First-principles data

gallium(III) antimonide (GaSb) in I-4m2 by DFT (r2SCAN) -> net magnetization 0.0 Bohr magnetons per atom
bismuth(I) chloride (BiCl) in C2/m by DFT (r2SCAN) -> net magnetization 0.0 Bohr magnetons per atom
LuInGa2 in P4/mmm by DFT-PBE -> net magnetization 0.0 Bohr magnetons per atom
Zn2GeSe4 in I-4 by r2SCAN+rVV10 -> net magnetization 0.0 Bohr magnetons per atom
silver antimony disulfide (AgSbS2) in Cmc21 by r2SCAN+rVV10 -> net magnetization 0.0 Bohr magnetons per atom
layered Li2MnO3 in C2/m by r2SCAN+U (remark: the magnetic order is undecided) -> net magnetization 0.0 Bohr magnetons per atom
dilithium peroxide (Li2O2) in Pnma by DFT (r2SCAN) -> net magnetization 0.0 Bohr magnetons per atom
BiCuTe2 in P3m1 by DFT (r2SCAN) -> net magnetization 0.0 Bohr magnetons per atom
Zn3S4 in C2/c by DFT (r2SCAN) -> net magnetization 0.0 Bohr magnetons per atom
KTh2Se4S2 in Immm by r2SCAN+rVV10 -> net magnetization 0.0 Bohr magnetons per atom
dysprosium oxide telluride (Dy2O2Te) in C2/c by hybrid DFT (HSE06) (remark: 4f moments left out) -> net magnetization 0.0 Bohr magnetons per atom
zirconium diantimonide (ZrSb2) in Pnma by DFT (r2SCAN) -> net magnetization 0.0 Bohr magnetons per atom
Cu8P in I4/mmm by DFT (r2SCAN) -> net magnetization 0.0 Bohr magnetons per atom
PtAl in P-6m2 by DFT-PBE -> net magnetization 0.0 Bohr magnetons per atom
K2LaAu2Se2 in R-3m by DFT (r2SCAN) -> net magnetization 0.0 Bohr magnetons per atom
GaAlF4 in P21/m by r2SCAN+D4 -> net magnetization 0.0 Bohr magnetons per atom
W4CrSiB2 in I4/mcm by DFT-PBEsol -> net magnetization 0.0 Bohr magnetons per atom
MgP2O6 in C2/c by r2SCAN+rVV10 -> net magnetization 0.0 Bohr magnetons per atom
KCrSnS4 in P2/m by DFT (r2SCAN) -> net magnetization 0.0 Bohr magnetons per atom
MAX-phase Ti2GeC by DFT (r2SCAN) -> net magnetization 0.0 Bohr magnetons per atom
MgCr2O7 in R-3 by r2SCAN+rVV10 -> net magnetization 0.0 Bohr magnetons per atom
LaMg2Cd in Fm-3m by DFT-PBE -> net magnetization 0.0 Bohr magnetons per atom
NaCON in R-3c by DFT (r2SCAN) -> net magnetization 0.0 Bohr magnetons per atom
ZrNi4P2 in P42/mnm by r2SCAN+rVV10 -> net magnetization 0.0 Bohr magnetons per atom